DFT results

crystal  case  theory  remark  Bader charge of Cl (ground state) [e]  Bader charge of Cl (with the core hole, counting its charge) [e]  adsorbate's gain of Bader electrons with the core hole (which overstates the charge transfer)
clean (111) surface of iridium  Cl atom (bonded to 2 Ir of the surface) of the adsorbed product of the step MoCl4* → MoCl3* + Cl* (earlier: MoCl5 dissociates at its bond to Cl), areal coverage of 0.98 per square nanometer  r²SCAN on r²SCAN+rVV10 geometries  the product may have lower forms  -0.37  0.03  0.70